First-principles data

formula & space group & case & theory & remark & result \\
\hline
pristine NiSi(010) in the Pnma setting with b as the smallest lattice parameter & - & O atom (in OH; bonded to H, and to Si of the surface; donating an H bond to O) of reacted EtCOOH (split into C3H5O (on Ni and Si) and OH (on Si)), surface coverage 0.89 nm⁻² & r²SCAN ΔSCF on r²SCAN+rVV10 geometries & its lab check passed, but had no case like this; the thin slab distorts; the surface is metastable, as it has a lower form; other products may be lower & O 1s core-level binding energy (CLBE, Fermi-level reference, aligned to one measured peak) 531.24 eV \\
amorphous Si$_3$N$_4$ with 4.3 NH$_2$ and 4.3 NH per 100 Å² of surface & - & reaction WF6 → WF5* + F* (opening one of the surface's Si-N bonds), lateral cell area 1.16 nm², under 10 Pa of gas & transition-state theory on r²SCAN+rVV10 & this method missed its lab check on sticking probabilities; a higher saddle may lie on the way; an unconfirmed saddle; its edge-sharing tetrahedra may be unusually reactive; one patch of a glass that a learned potential made; the adsorbed molecule has a nearly broken bond; the slab has a lower form; with estimated vibrations & Arrhenius activation energy for reaction from the adsorbed state (250 °C) 0.82 eV; log10 A (s⁻¹), reaction from the adsorbed state, 250 °C 15.9; log10 k$_{fwd}$ (k$_{fwd}$ in s⁻¹, adsorbed reactant) at 250 °C 8.0; log₁₀ of the forward reaction rate per surface site (s⁻¹) at 250 °C, back reaction ignored 4.1 \\
TS of the silylation WOCl$_4$(g) + SiHCl$_3$(g) → WO(SiCl$_3$)Cl$_3$(g) + HCl(g) & - & S = 0 pathway & ωB97X-D3(BJ) & - & imaginary frequency magnitude 801 cm^-1; additional inter-reactant W–H bond distance 1.99 Å; MBO of the extra W–H bond between the two reactants 0.18; sum of Hirshfeld charges on the atoms of the first reactant -0.04 e \\
MoF$_6$/hydroxylated bixbyite Y$_2$O$_3$(111), bridging OH density 3.1 nm⁻² & - & molecular adsorption, coverage 0.52 nm⁻² & HSE06-D3//r²SCAN+rVV10 & not checked against measurements; a bond of the surface opens & adsorption energy E$_{ads}$ (negative = exothermic) -4.03 eV \\
surface-bound N atom on Si-terminated CoSi$_2$(111) & - & - & RPBE//rev-vdW-DF2 & the same calculation in rev-vdW-DF2 missed its lab check; the surface itself rearranges & reaction energy of formation from gaseous NH$_3$ and gaseous H$_2$ 1.77 eV \\
rhombohedral Sb$_2$Te$_3$ & - & point defect In$_\text{Sb}$ & DD-RSH-CAM & - & closest indium–tellurium distance, charge state 0 2.96 Å; distance of the In atom from the lattice site, charge 0 0.03 Å \\
aqueous cleavage of the B-N bond of B(OH)2-NHB(NH2)2 (a cluster model of boron nitride) by water & - & neat H₂O, associative path, 3 added explicit H₂O & ωB97M-V/C-PCM//B3LYP-D4 & this method missed its lab check; the change with temperature is unreliable & log10 of the Eyring rate constant per bond (s⁻¹) in pure water at 80 °C -2.9; log10 of the Eyring rate constant per bond (s⁻¹) in pure water at 160 °C -1.8 \\
single Rh adatom on a free-standing pristine GaSe monolayer & - & - & HSE06+rVV10 on r²SCAN+rVV10 geometries & not checked against measurements; a trap on the path costs more to leave & cross-layer diffusion barrier starting at the landing site 0.01 eV \\
InGaZnO$_4$ in a low-density amorphous state at 5.24 g/cm³ & - & Zn atom (with a share of the trapped electrons; neighbours O at 2.01, 2.02 and 2.03 Å; nearest metal Zn at 2.56 Å; 1.86 Å from the defect) at an O vacancy holding one H (charge -1; as H on metal; the missing O was bonded to 1 In and 2 Zn; nearest metals In at 1.7 Å, Zn at 1.8 Å, Zn at 1.9 Å, Zn at 2.5 Å and Zn at 3.2 Å) & HSE06 on r²SCAN geometries & such values missed their lab check; a learned potential made the glass; metals trap two of the electrons, and in HSE06 such forms are almost never as stable as charge +1 & C_Q(⁶⁷Zn) -10.8 MHz; quadrupolar asymmetry 0.84 \\
cubic InP & #216 & V$_\text{P}$–H$_\text{i}$, global-minimum configuration found for each charge state & HSE06 & - & (+2/0) charge transition level above the VBM at -1.5% hydrostatic volume change 0.666 eV; (+2/0) charge transition level above the VBM at +1.5% hydrostatic volume change 0.848 eV; thermodynamic transition level +2/0 above the valence band edge for +2% biaxial strain on (001), in the most stable defect orientation 0.688 eV; thermodynamic transition level (+2/0) relative to the valence band maximum, uniaxial stress along [110] giving -1% strain, energetically preferred orientation 0.643 eV; thermodynamic transition level (+2/0) relative to the valence band maximum, uniaxial stress along [110] giving +1% strain, energetically preferred orientation 0.740 eV \\
SnH$_4$ on the bare copper (111) surface & - & coverage 1.14 per nm², reacted: split into SnH2 (on Cu) and 2 × H (on Cu), 2 Sn-H bonds opened & RPBE & - & length of the shortest adsorbate-to-surface Sn-Cu bond 2.67 Å \\
monoclinic (P21/c) Hf0.5Zr0.5O2 with Zn on 6.25% of the cation sites and compensating vacancies on 3.12% of the O sites & - & stress-free, one quasi-random Hf15Zr15Zn2O62 cell & LDA & not checked against measurements & mean optical dielectric constant 5.04 \\